When Al-site Hf near the a-HfO2/a-Al2O3 interface (2.1 Å into the amorphous Al2O3 from interface 1, at a site bonded to 5 O) is calculated with HSE06 (remark: one site in one model; shallow levels aren't counted), the energetically favored charge state with the Fermi level at the top of the valence band of amorphous HfO2 is 1 e and the defect charge state with the Fermi level at the conduction band edge of amorphous HfO2 is 0.00 e.